Calculated properties

Formula & Space group & Case & Functional & Distance from the Fe atom to its nearest neighbour, As (charge 0) [Å] & Displacement of the Fe atom from the lattice site (charge 0) [Å] & Distance from the Fe atom to its nearest neighbour, As (charge -1) [Å] & Displacement of the Fe atom from the lattice site (charge -1) [Å] \\
\hline
Al$_{4}$Sb$_{3}$As & P$\bar{4}$3m & Al-site Fe (FeAl), atomically ordered alloy & HSE06 & 2.48 & 0.08 & 2.49 & 0.10 \\